formula & space group & functional & result \\
\hline
YRhGa & No. 62 & linear response in PBEsol & electron-phonon mass enhancement parameter λ 0.53 \\
disodium hexafluorozirconate & No. 14 & PBE0 & computed smallest direct band-gap energy Eg,dir 9.68 eV; computed band gap with SOC 9.68 eV; volumetric mass density 3.41 g/cc; formation energy with respect to competing phases -6 meV per atom \\